Calculated properties

| formula | symmetry | case | functional | remark | result |
|---|---|---|---|---|---|
| monoclinic Zn$_{7}$MgS$_{5}$Se$_{3}$ | Cm | tellurium at the sulfur position (Te$_{S}$) (site 3 of 5), 1 in 10 | DFT-HSE06 | doubtful: it includes the strain energy of another functional's geometry | substitution energy 0.96 eV |
| monoclinic Ag$_{2}$PdF$_{5}$ | C2/c | (110) face, 9.6 Å film | DFT-HSE06 | - | electron affinity 5.66 eV |
| cubic Pt$_{6}$Cr$_{2}$B | Fm$\bar{3}$m | (111) face, 9.2 Å film | DFT-PBEsol | - | net magnetic moment 0.72 μB per atom |
| H4NI | P4/nmm | sheet, 1 layer | DFT (LDA) | - | ionization potential 6.93 eV |
| tetragonal Al$_{2}$AgCo | I$\bar{4}$m2 | - | PET-OMat-S (machine-learned potential) | doubtful: the cell is unstable against strain in DFT | elastic constant C11 157.4 GPa; elastic constant C12 180.0 GPa; elastic constant C13 77.52 GPa; elastic constant C33 219.6 GPa; elastic constant C44 50.97 GPa |
| cubic Mn$_{4}$MoTi | F$\bar{4}$3m | niobium at the titanium position (Nb$_{Ti}$), 1 in 4 | DFT-HSE06 | - | substitution energy 0.28 eV |
| monoclinic ZrCs$_{2}$Cl$_{4}$Br$_{2}$ | C2/m | neutral vacancy on the cesium sublattice (V$_{Cs}$), 36-atom cell | DD-r2SCANH | - | net spin moment of the cell 1 μB; largest spin moment on one atom 0.250 μB |
| wurtzite AlP | P6$_{3}$mc | (11$\bar{2}$0) face, 7.7 Å film | DFT-PBEsol | - | surface energy 0.89 J/m² |
| tetragonal In$_{3}$Pd$_{4}$Mg | I4/mmm | neutral palladium on the magnesium site (Pd$_{Mg}$), 32-atom cell | optB86b-vdW | - | density of states within about 0.4 eV of the Fermi level 0.369 states/eV per atom |
| Sc5GeS4 | - | (110) film, about 12 Å thick ({210} on the underlying cubic axes), with Y for the outermost Sc | DFT-HSE06 | - | calculated band gap 0.00 eV |
| monoclinic IrCs$_{3}$F$_{6}$ | C2/m | - | DFT-r2SCAN | - | lattice constant a 11.37 Å; lattice constant b 6.500 Å; lattice constant c 6.988 Å |
| monoclinic Ge$_{2}$SnF$_{8}$ | C2/m | 2D sheet, 3 layers | rVV10 | - | cleavage energy 0.30 J/m² |
| MnPt4Pd3 | I4/mmm | neutral Pt-on-Mn antisite, 32-atom cell, from the pure elements | DFT-PBEsol | - | formation energy 1.17 eV |
| Ti2Rh | I4/mmm | Nb substituting for Ti, 10% Nb | TASK | - | density of states within about 0.4 eV of the Fermi level 0.521 states/eV per atom |
| monoclinic ZnNaKO$_{2}$ | C2/c | (010) face, 9.6 Å film | DFT-PBEsol | - | surface energy 0.67 J/m² |
| alpha-NiS | - | (10$\bar{1}$0) face, 8.8 Å film | DFT-r2SCAN | - | mean distance to the nearest neighbour 2.325 Å; distance between the film's outermost nuclei 7.802 Å; shortest distance between two atoms 2.312 Å |